First-principles data

| Compound | Case | Theory | Remark | Arithmetic mean of the I-Ru ICOHP over added I atoms bonded to 2 Ru [eV] | ICOBI bond index of the I–Ru bonds, averaged over added I with Ru coordination number 2 |
|---|---|---|---|---|---|
| ruthenium (10-10) surface, bare before adsorption, with 2.2 × 10¹⁴ I atoms/cm² adsorbed | surface unit cell of 0.92 nm² | r2SCAN+rVV10 | from a provisional projection; r2SCAN+rVV10's magnetism here may be an artefact | -2.30 | 0.42 |